Computed values

Within BEEF-vdW, a neutral native Sb interstitial in ordered InP₀.₅Sb₀.₅ (space group P3m1, trigonal) (36 atoms per supercell, pure elements as reference) (remark: doubtful: it includes the strain energy of another functional's geometry) is found to have an E_f of 1.9 eV.
CsAuClF₂ (space group C2/m, monoclinic) was studied in DFT-HSE06 (remark: doubtful: it relaxed to a cell whose proportions differ from the given one's by over 8%), where its theoretical lowest direct bandgap equals 3.116 eV.
Within DFT-HSE06, the (110) facet of Pd₂Au₃CuSn₆ (space group C2/m, monoclinic) (8.2 Å slab) is found to have a theoretical electronic band gap of 0.0 eV.
Neutral Te on the Ag site in AgAlSiTe₄ (space group I4̄, tetragonal) (35 atoms per supercell, pure elements as reference) was studied in PET-OMat-S (machine-learned potential), where its E_f equals 1.7 eV.
A thin film exposing the (110) face of Ir₂ZnAl (around 13 Å in thickness) was studied in DFT-HSE06, where its theoretical electronic band gap equals 0.0 eV.
Within MS-B86bl, CeY₂In₃ (space group P4/mmm, tetragonal) (remark: doubtful) is found to have a net magnetization of 0.1 μ_B/atom.
Within DFT-PBEsol, the (100) facet of ordered GaP₀.₂Sb₀.₈ (space group Imm2, orthorhombic) (4.2 Å slab) is found to have an E_vac − E_CBM of 3.9 eV.
Within r²SCAN+D3(BJ), a sheet of HfSnPtSe6 (space group R3) (2 layers) is found to have a directionally averaged hole effective mass (harmonic mean) of 0.339 m0.
Within HISS, a Ni-for-Pd substitution (next to 12 Cu) in Pd₃Cu₇ (space group P1̄, triclinic) (1 in every 9 substituted) is found to have an electronic density of states near the Fermi level (within about 0.4 eV) of 0.207 states/eV per atom.
Within DFT (LDA), ordered WS₀.₂₅Te₁.₇₅ (space group Cm, monoclinic) is found to have a theoretical max. energy gap near EF of 0.612 eV and a theoretical gap between the highest occupied and lowest unoccupied levels of 0.612 eV.
Within r²SCAN+SOC, LaCuHf2N4 (space group Cmcm) is found to have a CBM effective mass of 0.61 m0.
Y2Ni2Al3Ga (space group Cm) was studied in DFT (LDA) (remark: doubtful: it includes the strain energy of another functional's geometry), where its energy relative to the composition-weighted average of YNiGa₂ and YNiAl₂ in their Cmcm forms equals -1.600 meV atom⁻¹.
A neutral Al-on-In antisite (site 2 of 2) in In3AlP2Sb2 (space group Amm2) (32-atom cell, from the pure elements) was studied in AM05 (remark: doubtful: it includes the strain energy of another functional's geometry), where its E_f equals -0.2 eV.
A Cu-for-Hg substitution (site 2 of 3) in Hg₃Zn₃Se₂Te₄ (space group Pmm2, orthorhombic) (1 in every 6 substituted) was studied in DFT-r2SCAN, where its theoretical max. energy gap near EF equals 0.374 eV and its theoretical gap between the highest occupied and lowest unoccupied levels equals 0.000 eV.
Within DFT (LDA), a neutral Rb vacancy in RbHg2InTe4 (space group I222) (32-atom cell) (remark: doubtful: the moment doesn't fit the electron count, so bands are partly filled on this k-mesh) is found to have a total spin magnetic moment of the cell of 0.743 Bohr magnetons and a largest local spin magnetic moment μ_spin of 0.085 Bohr magnetons.
A neutral Nb-site vacancy in Ba₃MnNb₂O₉ (space group P3̄m1, trigonal) (simulation box of 30 atoms) was studied in DFT-PBEsol, where its total spin magnetic moment of the cell equals 5 Bohr magnetons and its largest local spin magnetic moment μ_spin equals 2.421 Bohr magnetons.